Calculated properties

Formula, Space group, Theory, ρ_calc [g/cc], ΔE vs. competing phases [meV per atom], Cohesive energy per atom [eV per atom], measured
rubidium copper hydride RbCu2H3, Cmcm, r2SCAN meta-GGA, 3.80, 37, 2.68, -
thallium yttrium selenide TlYSe2, R-3m, r2SCAN+rVV10, 6.56, -57, 4.63, TlYSe2 (monoclinic): density 6.34 g/cm³ (X-ray)